Simulation summary

orthorhombic FeGdO₃ by PBEsol, Reuss's bound at 300 K, on the crystal relaxed again in that → bulk modulus B$_{0}$ 173 GPa; vs experimental value: bulk modulus = 182 GPa (FeGdO3-type perovskite, isothermal, from high-pressure compression)
cubic perovskite BaZrO$_{3}$ by BLYP → bulk modulus B$_{0}$ 141 GPa